dangling bond of C3≡Si• type near the Al$_2$O$_3$/4H-SiC(0001) interface, 0.9 Å into the 4H-SiC from interface 1, the Si face, (0001), of 4H-SiC against Al2O3, total charge 0, reaction: Si• + H2 → Si-H + H
functional: DFT-HSE06
remark: one path at one site in one model; a doubtful saddle; no saddle lies above both ends; this method missed its lab check
transition-state energy relative to the isolated neutral dangling bond and gas-phase H$_2$: 1.18 eV

gaseous TaH2F⁻, quartet, anion of: fluorodihydridotantalum
functional: r2SCAN-D4//ωB97X-D3(BJ)
remark: the doublet is spin-contaminated, so the true gap may differ much; a ground state's spin is unsure
ΔE$_{el}$(quartet → doublet): 0.11 eV

initially clean (10$\bar{1}$0) surface of AlN after 3.2 N per nm² have each been replaced by 3 Br, 0.93 nm² surface cell
functional: r2SCAN+rVV10
remark: a rebuilt layer, which a real surface needn't reach
mean q$_{Bader}$(Al) before modification, lifted surface Al bonded to 3 added Br atoms: 2.50 e
mean Bader charge after the modification, lifted surface Al bonded to 3 Br of the added atoms: 2.40 e

clean (110)-oriented RuAl surface, surface Al atom (bonded to 6 Ru and 4 Al, and to Ta of the adsorbate; level with the adsorbate-free surface's top heavy atom) beside intact adsorbed TaF5, areal coverage of 1.00 per square nanometer
functional: RPBE ΔSCF on r2SCAN+rVV10 geometries
remark: its lab check passed, but had no case like this
binding energy offset of the aluminum 2p3/2 photoemission peak from the substrate's own peak: 0.19 eV

electron-impact ion-pair formation from gas-phase TaClBr$_2$ giving TaBr$_2$⁺ and Cl⁻
functional: CCSD(T)//ωB97X-D3(BJ)
remark: not checked against measurements; a ground state's spin is unsure
0 K thermochemical threshold energy: 8.80 eV

porous organosilicate glass (SiCOH) with a CH3:Si ratio of 2:3 (Si$_{27}$C$_{18}$O$_{45}$H$_{54}$ model), one H2 molecule
functional: r2SCAN+rVV10
remark: not checked against measurements; the glass is a bond-switching model
median lowest-site insertion energy E$_{ins}$ (5 cells, free-gas reference, negative = bound): -0.09 eV
ZPE-corrected solution energy at the most stable site (relative to the free gas, negative if bound, median of 5 cells): -0.04 eV

reaction Si3H8* → SiH3SiHSiH3* + H* on Si-terminated CoSi2(111) precovered with 6.3 CH2CHCH2 per nm², surface cell area 1.12 nm²
functional: r2SCAN+rVV10//rev-vdW-DF2
remark: the same calculation in rev-vdW-DF2 missed its lab check on clean surfaces' barriers; the surface itself rearranges; an adsorbed state may be short-lived; the search may have missed a lower arrangement of the layer; the barrier may be too low, as DFT didn't follow the whole path
reverse activation energy relative to the separately adsorbed products: 1.33 eV

an adlayer of atomic N on Ru(10-15), 1.35 nm² cell
functional: rev-vdW-DF2
remark: the surface itself rearranges
Φ(θ = 14.8 nm⁻²): 5.93 eV
Δq$_{Bader}$ per adsorbate (mean, negative for electron gain) at 14.8 nm⁻²: -0.82 e
Φ(θ = 18.5 nm⁻²): 6.24 eV
Δq$_{Bader}$ per adsorbate (mean, negative for electron gain) at 18.5 nm⁻²: -0.78 e
Φ(θ = 19.2 nm⁻²): 6.29 eV
Δq$_{Bader}$ per adsorbate (mean, negative for electron gain) at 19.2 nm⁻²: -0.77 e

(110)-oriented Si with H surface termination, band of the bend of GeH bonded to Ge and two Si (4 modes per cell) at the reacting site before the step H* + H* → H2(g) (at two bonded surface atoms (Ge-H and Ge-H)), cell area 1.3 nm²
functional: DFT-PBEsol
remark: not checked against measurements
infrared intensity per cell for polarization perpendicular to the surface: 1.8 km/mol

Cr⁺ + O + 2e⁻ channel of gas-phase CrO electron ionization
functional: PBE0-D3(BJ)//ωB97X-D3(BJ)
remark: not checked against measurements
0 K thermochemical threshold energy: 11.20 eV

Ga$_2$O$_3$ (amorphous), Ga atom (bonded to 4 O; 3.91 Å from the defect) at interstitial H (charge -1; as H on metal; nearest metals Ga at 1.5 Å, Ga at 1.9 Å, Ga at 2.9 Å, Ga at 3.2 Å and Ga at 3.3 Å)
functional: DFT-r2SCAN
remark: such values missed their lab check; a learned potential made the glass; usually not the lowest form at this charge; the sign means little, as η is near 1
quadrupole interaction constant C_Q of the ⁷¹Ga nucleus: -17.5 MHz
electric-field-gradient (EFG) asymmetry η: 0.96

bare α-Al2O3(0001), ordered monolayer of the carboxylic acid C13H26O2 (R-COOH → RCOO* + H*, R = dodecyl, H* on a surface anion), 2.56 molecules per nm², 1 per cell
functional: BEEF-vdW on rev-vdW-DF2 geometries
remark: this kind of calculation missed its lab check; such changes were mostly too negative
vacuum level shift ΔE$_{vac}$ on coating, excluding band bending: -0.15 eV

Ta at the Σ5 (310)[001] symmetric tilt boundary in body-centred cubic Mo, dopant on Mo site, 1.27 dopant atoms/nm²
functional: PBEsol + Landauer transport
remark: the same calculation in r2SCAN missed its lab check on pure metals' clean boundaries; the solute hardly binds there; the solute's site lies off the boundary plane; may not be converged
ΔRA relative to the clean boundary: 0.030 fΩ m²
specific resistance (resistance × area): 0.668 fΩ m²
1 − T̄ (T̄ = mean electron transmission probability): 45.8 %
Landauer conductance per unit area: 0.6860 ×10¹⁵ S/m²

gas-phase dissociation InH(NEt2) → In(NEt2) + H
functional: ωB97M-V//ωB97X-D3(BJ)
remark: not checked against measurements
BDE at 0 K: 1.06 eV

isolated neutral In–Hf diatomic system, lowest state identified, spin-unrestricted SCF
functional: scalar-relativistic r2SCAN
excess of α over β electrons at an interatomic distance of 0.4 Å: 3
excess of α over β electrons at an interatomic distance of 0.45 Å: 3
excess of α over β electrons at an interatomic distance of 0.5 Å: 3
excess of α over β electrons at an interatomic distance of 0.6 Å: 3
excess of α over β electrons at an interatomic distance of 0.7 Å: 3
excess of α over β electrons at an interatomic distance of 0.8 Å: 3

gaseous Zr(C6H6NO)2(NMe2)2 (C6H6NO has SMILES Cc1cccc([O-])n1), from the crystal with space group P-1, 2 formula units per primitive cell, hypothetical packing copied from the Ti analogue
functional: rev-vdW-DF2
dipole moment: 3.04 D
mean bond length ⟨d(Zr–O)⟩: 2.167 Å
mean bond length ⟨d(Zr–N)⟩: 2.222 Å